DFT results

- Nb$_{3}$Mo [Fm$\bar{3}$m, cubic], neutral vacancy on the Nb sublattice (V$_\text{Nb}$) (next to 8 Nb), in the molybdenum-rich limit, using a cell of 32 atoms: hybrid DFT (HSE06) (remark: doubtful: it includes the strain energy of another functional's geometry) E$_{f}$ 2.5 eV
- BaCu$_{2}$GeSe$_{4}$ [P3$_{1}$21, trigonal], Hg atom occupying a Cu lattice site (Hg$_\text{Cu}$), 1-in-6 replacement: DFT (LDA) (remark: doubtful: it includes the strain energy of another functional's geometry) energy of substitution 0.8 eV
- Ge2OF4 [Cc], neutral F vacancy (site 4 of 4), 28-atom cell: r²SCAN+rVV10 (remark: doubtful) total spin magnetic moment of the cell 0.500 μ_B
- MoRh$_{2}$ [Cmcm, orthorhombic], neutral O in an interstitial position (O$_\text{i}$), in the rhodium-rich limit, using a cell of 36 atoms: DFT (r2SCAN) E$_{f}$ 0.3 eV
- Rb$_{2}$IrF$_{6}$ [Fm$\bar{3}$m, cubic], neutral vacancy on the Rb sublattice (V$_\text{Rb}$), 36-atom supercell, referenced to the pure elements: optB88-vdW (remark: doubtful: it includes the strain energy of another functional's geometry) E$_{f}$ 5.5 eV
- Ti$_{5}$Si$_{3}$N [P6$_{3}$/mcm, hexagonal], neutral vacancy on the Ti sublattice (V$_\text{Ti}$) (17-fold site), 36-atom supercell, referenced to the pure elements: TM (remark: doubtful: it includes the strain energy of another functional's geometry) E$_{f}$ 4.9 eV
- Au$_{8}$ZnAl$_{2}$ [P$\bar{1}$, triclinic], (001) surface plane, film 6.6 angstroms in thickness: hybrid DFT (HSE06) work function Φ 4.7 eV
- gamma-lead tetragermanate, neutral vacancy on the Ge sublattice (V$_\text{Ge}$) (site 1 of 3), 28-atom supercell, referenced to the pure elements: DFT (r2SCAN) (remark: doubtful) E$_{f}$ 12.2 eV
- TiRh2Al [I4/mmm]: DFT (r2SCAN) cell length a 4.133 Å, c lattice constant 6.569 Å, calculated density 8.308 g/cm³, mean distance to the closest neighbouring atom 2.639 Å, shortest interatomic distance 2.639 Å
- LaRuIn [P$\bar{6}$2m, hexagonal], (10$\bar{1}$0) surface plane, film 12.9 angstroms in thickness: DFT (r2SCAN) mean distance to the closest neighbouring atom 2.720 Å, slab thickness d between the centres of the outermost atoms 12.11 Å, shortest interatomic distance 2.508 Å
- ZrAg2 [I4/mmm], (100) surface, 5.3 Å film: HSEsol computed E$_{g}$ 0.0 eV
- Pt$_{4}$Cu$_{3}$Al$_{3}$ [P3m1, trigonal], (11$\bar{2}$0) surface plane, film 8.3 angstroms in thickness: WC (remark: doubtful: it includes the strain energy of another functional's geometry) γ$_{surf}$ 1.7 J m-2